Computed values

Formula & Symmetry & System & Method & Remark & Result \\
\hline
Ru(10-15) surface with an ethylcyclopentadienyl adlayer & - & 1.69 nm² surface supercell & rev-vdW-DF2 & a forced packing, past saturation & work function (4.7 per nm²) 3.81 eV; mean Bader charge per adsorbate (4.7 per nm²) -0.34 e \\
single Zr atom on freestanding 1H-TaS2 monolayer with an S divacancy formed by removing the top and bottom S atoms of one column & - & adsorption configuration, supercell of 46 atoms excluding the adatom & rev-vdW-DF2 & - & work function (on the atom's side) 5.20 eV \\
Al3Sc & Pm-3m & unsupported 1.02-nm-thick nanosheet with (100) faces, made, 5 atomic layers, Al-terminated on both sides, ordered H adlayer of 6 atoms/nm² on the top surface & RPBE on rescaled r2SCAN geometries & this method missed its lab check on elements' work functions & work function (mean of the top and bottom faces) 4.13 eV \\
NiSi2 & Fm-3m & freestanding [110]-oriented nanowire, 1.97 nm in diameter,, wire stoichiometry Ni30Si59, 89 atoms in the 1D unit cell & RPBE on rescaled r2SCAN geometries & this method missed its lab check on elements' work functions & work function 4.42 eV \\
MeCp adlayer on the Rh(111) surface & - & 1.57 nm² surface supercell & rev-vdW-DF2 & a forced packing, past saturation & work function (4.5 per nm²) 3.77 eV; mean Bader charge per adsorbate (4.5 per nm²) -0.23 e \\
bare Ir(111) & - & 0.76 nm² cell & RPBE//r2SCAN+rVV10 & - & work function 5.36 eV \\
initially bare Pd(110), after adsorbing 18.7 Cl per nm² & - & 0.86 nm² cell & r2SCAN+rVV10 & a rebuilt layer, which a real surface needn't reach; its electronic state is in doubt; r2SCAN+rVV10's magnetism here may be an artefact; this method missed its lab check on level shifts & work function 5.93 eV; change in work function from the unmodified surface 1.18 eV \\
AlCl on NiAl(110) with mixed Al/Ni termination & - & 0.94 nm² surface supercell & rev-vdW-DF2 & - & work function (8.5 per nm²) 4.87 eV; mean Bader charge per adsorbate (8.5 per nm²) 0.81 e; work function (9.6 per nm²) 4.91 eV; mean Bader charge per adsorbate (9.6 per nm²) 0.73 e; work function (10.7 per nm²) 5.13 eV; mean Bader charge per adsorbate (10.7 per nm²) 0.71 e \\
an adlayer of atomic N on Co/Si-terminated CoSi(100) & - & 1.17 nm² cell & rev-vdW-DF2 & lies above a mixture of thinner and denser layers in rev-vdW-DF2 & work function (5.1 per nm²) 5.28 eV; mean Bader charge per adsorbate (5.1 per nm²) -1.85 e \\
coherent epitaxial Nb film on Ir(110) & - & 3 ML coverage & r2SCAN+rVV10 & - & work function 3.97 eV; shortest distance from the first layer to substrate Ir 2.72 Å; Bader charge per atom of the first layer 0.85 e; magnitude of the top layer's Hirshfeld spin moment per atom 0.48 μB; top layer's d-band centre relative to the Fermi level 0.76 eV \\
pseudomorphic aluminum on a bare ZrN (100) surface & - & 2 ML coverage & r2SCAN+rVV10 & - & work function 4.30 eV; shortest distance from the first layer to substrate N 1.97 Å; Bader charge per atom of the first layer 0.35 e; magnitude of the top layer's Hirshfeld spin moment per atom 0.00 μB \\
Cu & Fm-3m & unsupported 1.07-nm-thick nanosheet with (100) faces, made, 6-atomic-layer-thick film & PBEsol on rescaled r2SCAN geometries & this method missed its lab check on elements' work functions & work function 4.63 eV \\
CH3C on CoSi2(110) with mixed Co/Si termination & - & 1.21 nm² surface supercell & rev-vdW-DF2 & - & work function (0.8 per nm²) 4.78 eV; mean Bader charge per adsorbate (0.8 per nm²) -1.52 e; work function (3.3 per nm²) 4.25 eV; mean Bader charge per adsorbate (3.3 per nm²) -1.52 e; work function (4.9 per nm²) 4.01 eV; mean Bader charge per adsorbate (4.9 per nm²) -1.55 e \\
pseudomorphic Au on Nb(110) & - & 3 monolayers & r2SCAN+rVV10 & - & work function 5.23 eV; shortest distance from the first layer to substrate Nb 2.81 Å; Bader charge per atom of the first layer -0.41 e; magnitude of the top layer's Hirshfeld spin moment per atom 0.00 μB; top layer's d-band centre relative to the Fermi level -3.51 eV \\
lone lithium adatom on suspended monolayer graphene with a subnanometre one-ring pore (six C atoms removed) whose 6 edge atoms are each capped by one hydrogen atom & - & adsorption configuration, supercell of 72 atoms excluding the adatom & r2SCAN+rVV10 & - & work function (on the atom's side) 3.14 eV \\
coherent epitaxial Mg film on Hf(0001) & - & 3 ML coverage & r2SCAN+rVV10 & the slab's magnetism may be an artefact & work function 4.00 eV; shortest distance from the first layer to substrate Hf 3.20 Å; magnitude of the top layer's Hirshfeld spin moment per atom 0.00 μB \\
coherent epitaxial Ta film on Ir(110) & - & film thickness 1 ML & r2SCAN+rVV10 & - & work function 4.05 eV; shortest distance from the first layer to substrate Ir 2.67 Å; Bader charge per atom of the first layer 1.01 e; magnitude of the top layer's Hirshfeld spin moment per atom 0.71 μB; top layer's d-band centre relative to the Fermi level 0.48 eV \\
F-covered TiN(100) at a coverage of 8.4 F atoms/nm², starting from the clean surface & - & surface unit cell of 0.71 nm² & rev-vdW-DF2//r2SCAN+rVV10 & - & work function 6.70 eV; change in work function from the unmodified surface 3.51 eV \\
bare (111) face of platinum & - & full inhibitor layer of bis(dimethylamino)dimethylsilane (bound by SiMe2(NMe2)2 → SiC6H17N2* + ½ H2), 1.67 nm² periodic slab, molecular surface concentration 1.2 nm⁻² & r2SCAN+rVV10 & another form might fill its gaps & work function 3.36 eV \\
initially bare Ni(100), after adsorbing 16.7 S per nm² & - & 0.96 nm² cell & rev-vdW-DF2//r2SCAN+rVV10 & a rebuilt layer, which a real surface needn't reach; its electronic state is in doubt; r2SCAN+rVV10 missed its lab check on level shifts & work function 5.33 eV; change in work function from the unmodified surface 0.13 eV \\
H/γ-TiAl(110) (Al-terminated) & - & 1.37 nm² surface supercell & rev-vdW-DF2 & - & work function (23.4 per nm²) 5.63 eV; mean Bader charge per adsorbate (23.4 per nm²) -0.74 e \\
pseudomorphic Nb on Os(0001) & - & 1 monolayer & r2SCAN+rVV10 & - & work function 5.19 eV; shortest distance from the first layer to substrate Os 2.84 Å; Bader charge per atom of the first layer 0.34 e; magnitude of the top layer's Hirshfeld spin moment per atom 0.17 μB; top layer's d-band centre relative to the Fermi level 0.81 eV \\
adsorbed SiCl on Si-terminated IrSi(011), with lattice axes ordered b < a < c & - & 1.57 nm² surface supercell & rev-vdW-DF2 & - & work function (0.6 per nm²) 5.00 eV; mean Bader charge per adsorbate (0.6 per nm²) 0.60 e; work function (2.5 per nm²) 5.12 eV; mean Bader charge per adsorbate (2.5 per nm²) 0.54 e; work function (3.8 per nm²) 5.15 eV; mean Bader charge per adsorbate (3.8 per nm²) 0.53 e \\
single Cu atom on free-standing graphene with a single C vacancy (biaxial tension, 2%) & - & adsorption configuration, supercell of 71 atoms excluding the adatom & r2SCAN+rVV10 & - & work function (on the atom's side) 4.34 eV \\